Computed values

Cs2RbEuF6 (space group P21/c) by DFT-r2SCAN -> E(VB) − E(VB−1) in the spin channel of the valence-band maximum 0.00 eV, energy spacing ΔE between the α- and β-spin valence-band tops 1.98 eV
Ca3Mn(SO4)2(OH)6·3H2O (space group P63/mmc) by r²SCAN+U -> E(VB) − E(VB−1) in the spin channel of the valence-band maximum 0.00 eV
RbCoHfS3 (space group P21/m) by DFT-r2SCAN -> E(VB) − E(VB−1) in the spin channel of the valence-band maximum 0.38 eV
TaMnBa₂O₆ (space group C2/c) by r²SCAN+U -> E(VB) − E(VB−1) in the spin channel of the valence-band maximum 0.61 eV
Ba2NiWO6 (space group Fm-3m) by r²SCAN+U -> E(VB) − E(VB−1) in the spin channel of the valence-band maximum 0.00 eV
Nb₂Cr₂BaO₁₁ (space group C2) by r²SCAN+U -> E(VB) − E(VB−1) in the spin channel of the valence-band maximum 0.00 eV
NdFe3(BO3)4 (space group R32) by r²SCAN+U -> E(VB) − E(VB−1) in the spin channel of the valence-band maximum 0.20 eV
Sc3WO7 (space group C2221) by r²SCAN+U -> E(VB) − E(VB−1) in the spin channel of the valence-band maximum 0.08 eV
CoZnMg₁₄O₁₆ (space group P4/mmm) by r²SCAN+U -> E(VB) − E(VB−1) in the spin channel of the valence-band maximum 0.01 eV
ZnCuBaF₇ (space group P2₁/c) by DFT-r2SCAN -> E(VB) − E(VB−1) in the spin channel of the valence-band maximum 0.00 eV
RuNaCs₂F₆ (space group Fm-3m) by DFT-r2SCAN -> E(VB) − E(VB−1) in the spin channel of the valence-band maximum 0.00 eV
V₂ICl₅ (space group P1) by r²SCAN+U+rVV10 -> E(VB) − E(VB−1) in the spin channel of the valence-band maximum 0.03 eV
SnU₂S₆ (space group C2/m) by r²SCAN+rVV10 -> E(VB) − E(VB−1) in the spin channel of the valence-band maximum 0.06 eV
ZnCdAg₂F₈ (space group P-1) by DFT-r2SCAN -> E(VB) − E(VB−1) in the spin channel of the valence-band maximum 0.04 eV
tetragonal CoLa₂O₄ (space group I4/mmm) by r²SCAN+U -> E(VB) − E(VB−1) in the spin channel of the valence-band maximum 0.33 eV
WLi₂Si₂O₇ (space group P-1) by r²SCAN+U -> E(VB) − E(VB−1) in the spin channel of the valence-band maximum 0.48 eV
Rb3Cm(PO4)2 (space group P-3m1) by DFT-r2SCAN -> E(VB) − E(VB−1) in the spin channel of the valence-band maximum 0.17 eV
NdGdCu2O2S2 (space group P4mm) by DFT-r2SCAN -> E(VB) − E(VB−1) in the spin channel of the valence-band maximum 0.00 eV
Li3Pa2PuSe6 (space group C2/m) by DFT-r2SCAN -> E(VB) − E(VB−1) in the spin channel of the valence-band maximum 0.00 eV
Y2NiTiO6 (space group R3) by r²SCAN+U -> E(VB) − E(VB−1) in the spin channel of the valence-band maximum 0.03 eV
UScCsSe₅ (space group Cmcm) by r²SCAN+rVV10 -> E(VB) − E(VB−1) in the spin channel of the valence-band maximum 0.00 eV
ScMnCl₅ (space group C2/c) by r²SCAN+U+rVV10 -> E(VB) − E(VB−1) in the spin channel of the valence-band maximum 0.07 eV
Sn₂CeTlBr₈ (space group P2/m) by r²SCAN+U -> E(VB) − E(VB−1) in the spin channel of the valence-band maximum 0.14 eV, energy spacing ΔE between the α- and β-spin valence-band tops 0.14 eV
Ag₂RbF₅ (space group C2/c) by DFT-r2SCAN -> E(VB) − E(VB−1) in the spin channel of the valence-band maximum 0.17 eV